compound  symmetry  system  theory  remark  hydrostatic strain-induced shift in formation energy for charge state q = 0 at ΔV/V = +1.5% [meV]  change in defect formation energy at +2% biaxial strain in the (001) plane, most favorable orientation, charge state 0 [meV]
zinc-blende GaAs  F-43m  Ga on As's site next to a vacancy of As, in its lowest form at each charge  hybrid DFT (HSE06)  a charge isn't stable at this strain  32  -31